Computed values

According to PET-OMat-S+D3(BJ) (machine-learned potential), Bi3AsS3Te3 [Pm, #6] has an E_form of -0.3 eV per atom.

According to r2SCAN+D4, In3GaAsSb3 [R3m] has an E_form of -0.2 eV per atom.

At the HSE06 level, LaCuOS [P4/nmm, #129] shows an E_form of -2.2 eV per atom.

According to rMS-RPBEl, Sc2InAlC [P4/mmm, #123] has an E_form of -0.5 eV per atom.

According to PBEsol, Ni3InSnSe2 [R-3m, #166] has an E_form of -0.4 eV per atom.

According to PET-OMat-S (machine-learned potential), CoNi3Cu2In2 [Fmmm] has an E_form of 0.0 eV per atom.

At the PET-OMAD-S (machine-learned potential) level, Hf2TaSe4Te2 [P3m1] (remark: doubtful: it includes the strain energy of another functional's geometry) shows an E_form of -1.0 eV per atom.

According to OFR2, Y2RuZn [P4/mmm, #123] has an E_form of -0.4 eV per atom.

At the LDA level, Al3B2N4Sb [R3m, #160] (remark: doubtful: it includes the strain energy of another functional's geometry) shows an E_form of -0.9 eV per atom.

According to r2SCAN, LaPdZn2Al [Imm2, #44] has an E_form of -0.6 eV per atom.

According to PBEsol, LiSi2Sb3 [Imm2, #44] has an E_form of 0.1 eV per atom.

At the PBEsol level, CuInSnS4 [I-4, #82] shows an E_form of -0.4 eV per atom.

According to HSE06, BaGaBO3F2 [P63/m, #176] (remark: doubtful: it includes the strain energy of another functional's geometry) has an E_form of -2.9 eV per atom.

According to PET-OMat-S (machine-learned potential), HgAl4Sb4S [R3m, #160] has an E_form of -0.2 eV per atom.

According to PET-OMat-S (machine-learned potential), HfZrC [Pmn21, #31] has an E_form of -0.6 eV per atom.

According to MS-B86bl, Bi3SbS3Te3 [Pm, #6] (remark: doubtful: it includes the strain energy of another functional's geometry) has an E_form of -0.2 eV per atom.